First-principles data

When a CsGaTe2(110) slab (space group C2/c) (terminated by GaTe2 over CsTe, from the bulk band edges) is calculated with DFT-HSE06, the conduction band minimum below the vacuum level is 2.7 eV.